First-principles data

## LaRhGe2 (space group Cmcm, #63), (1 3 1) slab
RPBE results
RPBE adsorption energy of C: 2.83 eV
CH3 adsorption energy (RPBE): 0.78 eV
RPBE ΔΔE_ads (C − CH3): 2.05 eV

## PbTa2O6 (lead metatantalate) (space group C2/c, #15)
DD-r2SCANH with spin-orbit coupling results
smallest vertical gap relative to the band gap Eg, both from DD-r2SCANH: 0.00 eV

## KNa2PO4 (space group I-42m)
DFT (r2SCAN) results
V/N: 13.8 Å^3/atom

## LaOs2P2 (space group I4/mmm, #139)
DFT-PBE results
V/N: 18.1 Å^3/atom

## Ra2P2O7 (space group Pnma)
DFT (r2SCAN) results
E_f: -2.96 eV atom⁻¹

## KAs4O6Cl (space group P6/mmm), (0001) surface
HSE06, with the vacuum from r2SCAN+rVV10 results
HSE06 ionisation potential (IP): 7.05 eV
hybrid-functional (HSE06) electron affinity at the most stable facet: 2.43 eV

## NbRh3 (space group I4/mmm, #139)
DFT-PBE results
E_f: -0.43 eV atom⁻¹

## CaBeSi (space group I4_1md, #109)
DFT (r2SCAN) results
E_f: -0.32 eV atom⁻¹

## PdGeP (space group P2_13, #198)
DFT (r2SCAN) results
E_f: -0.20 eV atom⁻¹

## CsBaPd4As4 (space group P4/mmm), (001) surface, another cut
DFT (r2SCAN) results
surface energy: 0.48 J/m2

## Rb2YbI2Cl2 (space group I4/mmm, #139), (1 1 4) slab
r2SCAN+rVV10 results
remark: perhaps lowered by a distortion
surface energy: 0.43 J/m2

## Na2BiF5 (space group Amm2, #38)
DFT (r2SCAN) results
magnetization M: 0.00 μB/atom

## LuHfCo2 (space group Fm-3m, #225)
DFT (r2SCAN) results
max. atomic moment: 1.25 Bohr magnetons
saturation magnetization: 0.22 T
abs(P(EF)): 51 %
magnetic energy difference ΔE = E_other − EFM (lowest-energy other order): 68.7 meV per magnetic atom

## ZnTiN2 (zinc titanium nitride) (space group P3m1, #156), (11-20) slab
HSE06, with the vacuum from r2SCAN+rVV10 results
HSE06 ionisation potential (IP): 4.92 eV
hybrid-functional (HSE06) electron affinity at the most stable facet: 2.73 eV

## CaMgSi (calcium magnesium silicide) (space group Pnma, #62), (1 0 1) slab
DFT (r2SCAN) results
surface energy: 0.91 J/m2

## Cr3GeC (space group Cmcm, #63)
DFT (r2SCAN) results
magnetization M: 0.00 μB/atom

## V2Si2O9 (space group P-3m1, #164), neutral v(O)
DFT (r2SCAN) results
total magnetic moment change ΔM upon vacancy formation: 2 Bohr magnetons

## KCaH3 (space group Pnma, #62)
DFT (r2SCAN) results
V/N: 17.5 Å^3/atom

## Y2Al2C3 (space group R-3m, #166)
DFT (r2SCAN) results
magnetization M: 0.00 μB/atom

## ThUAl6 (space group P-6m2, #187)
DFT-PBE results
E_f: -0.24 eV atom⁻¹

## Na2Al2Si3O10 (space group P-1)
DFT (r2SCAN) results
D_calc: 3.32 g/cm³
cohesive energy Ec: 5.96 eV atom⁻¹

## CaLuInO4 (space group Imma, #74)
DFT (r2SCAN) results
D_calc: 6.38 g/cm³
E_hull (compound itself excluded from the hull): 46 meV/atom
cohesive energy Ec: 5.81 eV atom⁻¹

## RaRh2Si2 (space group I4/mmm)
DFT-PBE results
D_calc: 7.44 g/cm³
cohesive energy Ec: 5.16 eV atom⁻¹
density of states at the Fermi energy: 0.28 per eV per atom

## Ce3ThN4 (space group Pm-3m)
DFT (r2SCAN) results
max. atomic moment: 0.63 Bohr magnetons
saturation magnetization: 0.20 T
abs(P(EF)): 38 %
magnetic energy difference ΔE = E_other − EFM (lowest-energy other order): 5 meV per magnetic atom

## LaCuAs2 (space group I4/mmm, #139)
DFT (r2SCAN) results
V/N: 20.8 Å^3/atom

## RbNbO3 (rubidium niobate) (space group P4mm, #99), (1 1 0) slab, alternate slab termination
r2SCAN+rVV10 results
remark: may be polar
surface energy: 2.82 J/m2

## Mg2Ni2Al (space group I4/mmm)
DFT (r2SCAN) results
V/N: 14.6 Å^3/atom

## PbBiO2Br (lead bismuth oxybromide) (space group Cmcm, #63)
HSE06+D3 results
E_f: -1.23 eV atom⁻¹

## BaIrGa (space group P4/nmm, #129)
DFT (r2SCAN) results
V/N: 24.8 Å^3/atom

## HfGeS (space group P4/nmm, #129)
r2SCAN+rVV10 results
D_calc: 9.11 g/cm³
E_hull (compound itself excluded from the hull): -63 meV/atom
cohesive energy Ec: 5.84 eV atom⁻¹
density of states at the Fermi energy: 0.13 per eV per atom
observed: density = 9.09 g/cm³ (tetragonal, X-ray density)

## Np2SbAs (space group R-3m, #166)
DFT (r2SCAN) results
E_f: -1.25 eV atom⁻¹

## C incorporated into Al12Ga33In3N48
r2SCAN (Freysoldt) results
(+1/−1) charge transition level (CTL) depth: -0.166 eV
effective Hubbard U of the defect: 0.562 eV
optical ionization energy: 0.827 eV